Task: estimate the r2SCAN meta-GGA result for an O atom (bonded to 1 In and 2 Ga; 3.36 Å from the defect) at interstitial H (charge +1; as a hydroxyl; nearest metals Ga at 2.4 Å, In at 2.7 Å, Ga at 3.3 Å, Zn at 3.5 Å and Ga at 3.7 Å) in reduced-density amorphous InGaZnO$_{4}$ (ρ = 4.75 g cm⁻³) (remark: such values missed their lab check; a learned potential made the glass).
Answer: ¹⁷O NMR quadrupolar coupling parameter C_Q 5.85 MHz and EFG asymmetry parameter η 0.29